Computed values

According to r2SCAN+rVV10, Sn$_2$PO$_4$Cl [P2$_1$] has an O$_2$ release energy of 6.56 eV per molecule and a first-stage gravimetric O$_2$ release capacity of 17.4 %.